Computed values

KMgP [P63/mmc] was studied in DFT-HSE06, where its volume equals 28 Å³ per atom.
Y3RhSi3 [C2/m] was studied in r²SCAN+rVV10, from the Fermi surface, where its mean plasma frequency equals 2.22 eV.
Within r²SCAN+rVV10, K<sub>3</sub>VO<sub>3</sub>S [P2<sub>1</sub>/m, #11] is found to have a magnetic moment of 0.0 μB per atom.
Sr3Tl2Ge [Cmcm] (wavelength: 633, thickness: 10) was studied in PBE, from the optical spectrum, where its plasma energy of the free electrons equals 2.52 eV.
Within r²SCAN+rVV10, BaCaCdSb<sub>2</sub> [Cmc2<sub>1</sub>, #36] is found to have a density of 5.40 g/cm³, an energy above competing phases of -50 meV/atom and a cohesive energy of 3.34 eV/atom.
Within DFT-r2SCAN, BaNbVO<sub>6</sub> [Pc, #7] is found to have a static dielectric constant of 30.
CeNi<sub>4</sub>Ga [Cmmm, #65] was studied in DFT-r2SCAN, where its volume equals 14 Å³ per atom.
Y<sub>3</sub>Sc<sub>2</sub>Si<sub>3</sub> [P6<sub>3</sub>/mcm, #193] was studied in DFT-r2SCAN, where its spin polarisation of the current, negative for the minority spin equals 0.0 %, its lowest plasma frequency of any direction equals 1.82 eV, its highest plasma frequency of any direction equals 1.92 eV, its resistivity times mean free path equals 35.6 10⁻¹⁶ Ω m², its resistivity times mean free path, along the best axis equals 29.3 10⁻¹⁶ Ω m² and its resistivity times mean free path, along the worst axis equals 39.8 10⁻¹⁶ Ω m².